DFT results

Rb2NaGaBi2 (Ibam)
functional: r2SCAN+rVV10
closest Ga–Bi contact distance: 2.84 angstrom
closest Na–Bi contact distance: 3.21 angstrom
closest Rb–Bi contact distance: 3.63 angstrom

VZn2 (I4/mmm, #139)
functional: DFT-r2SCAN
average volume of vanadium atoms by Bader partitioning: 12.2 Å³
average volume of zinc atoms by Bader partitioning: 14.6 Å³

Sr2HgSbP (Cmc21, #36)
functional: DFT-HSE06
calculated smallest valence-to-conduction band separation at the same k-point: 0.51 eV
calculated band gap with SOC: 0.46 eV
calculated smallest direct gap including spin–orbit coupling (SOC): 0.46 eV

BaAlSbSe4 (P21/m)
functional: r2SCAN+rVV10
average volume of barium atoms by Bader partitioning: 28.4 Å³
average volume of aluminum atoms by Bader partitioning: 5.8 Å³
average volume of antimony atoms by Bader partitioning: 24.9 Å³
average volume of selenium atoms by Bader partitioning: 36.8 Å³

TiRhP (Pnma)
functional: DFT-r2SCAN
imaginary part of the interband dielectric function at 3 eV: 18
imaginary part of the interband dielectric function at 5 eV: 9.1

Ag3TeS4 (Pmn21)
functional: r2SCAN+rVV10
Fermi-level DOS including spin-orbit effects: 0.36 per eV per atom

Rb2Pt3Se4 (Fmmm, #69)
functional: r2SCAN+rVV10
closest Pt–Se contact distance: 2.47 angstrom
closest Rb–Se contact distance: 3.58 angstrom

CsZn2Br5 (P21/m)
functional: r2SCAN+rVV10
E(VB) − E(VB−1): 0.00 eV

Y2MgCu4Ga3 (P-4m2, #115)
functional: DFT-r2SCAN
main component Vzz of the EFG tensor at Y: 3.67 ×10²¹ V/m²
electric field gradient asymmetry η at the yttrium nucleus: 0.65
main component Vzz of the EFG tensor at Mg: -0.34 ×10²¹ V/m²
electric field gradient asymmetry η at the magnesium nucleus: 0.00
unsigned quadrupole coupling constant (QCC) of Mg: 1.62 MHz
Mg NQR frequency ν_NQR (highest line): 0.485 MHz

MgCu4Zn2 (I4/mmm, #139)
functional: DFT-r2SCAN
real part ε1 of the complex permittivity for 633 nm light: -24
ε″(633 nm): 17

Zr3NbFe4 (P4/mmm, #123)
functional: DFT-r2SCAN
bulk modulus K: 144 GPa

Mg3Ag2Ga4 (C2/m)
functional: DFT-r2SCAN
imaginary part of the interband dielectric function at 0.5 eV: 85
imaginary part of the interband dielectric function at 0.75 eV: 63
imaginary part of the interband dielectric function at 1 eV: 52
imaginary part of the interband dielectric function at 1.25 eV: 38
imaginary part of the interband dielectric function at 1.5 eV: 32
imaginary part of the interband dielectric function at 2 eV: 32